Simulation summary

At the PBEsol+DMFT level, Fe5Ni7 in Cmmm shows a maximum PM-phase persistent d-shell moment of 2.372 μB and an instantaneous d-shell moment (maximum over sites) of 2.658 μB.